When a surface Rh atom (bonded to 9 Rh, and to Sn of the adsorbate; level with the adsorbate-free surface's top heavy atom; one of 2 alike) beside intact adsorbed Sn(NMe2)4 on pristine rhodium (111) substrate (surface coverage 1.01 nm⁻²) is calculated with r²SCAN on r²SCAN+rVV10 geometries (remark: partly dissociated, with a bond stretched by over 18%; at best metastable, as a reacted form is lower), the Bader effective charge of rhodium in the ground state is -0.17 e and the net Bader charge of the core-ionized rhodium atom, core-hole charge included is -0.26 e.